Computed values

Crystal  Symmetry  Functional  Surface energy σ [J/m²]
(31-1) Fe5B2 surface  C2/c  r2SCAN+rVV10  3.02
(111) CsHg3Bi surface  I4mm  r2SCAN+rVV10  0.38